First-principles data

Task: estimate the r2SCAN meta-GGA result for KPd2Pb2 (C2/m).
Answer: mean atomic volume 26.7 A^3/atom

Task: estimate the r2SCAN meta-GGA result for rhombohedral Fe3AlC (#166).
Answer: mean atomic volume 11.1 A^3/atom

Q: What does HSE06 hybrid DFT give for rhombohedral Ba2Zr7O16 (#148)?
A: The mean atomic volume is 13.1 A^3/atom.

Task: estimate the r2SCAN meta-GGA result for monoclinic GaCrO3 (#15).
Answer: mean atomic volume 10.5 A^3/atom